First-principles data

compound, space group, method, result
monoclinic Ca3Ti2VN6, P21/m, r²SCAN, mass density 3.72 g/cm^3; energy relative to competing phases 48 meV per atom; cohesive energy E_c 5.61 eV atom⁻¹; D(E_F) 0.10 per eV per atom
orthorhombic Mg3RuO5, Imma, r²SCAN, mass density 4.44 g/cm^3; energy relative to competing phases 42 meV per atom; cohesive energy E_c 5.19 eV atom⁻¹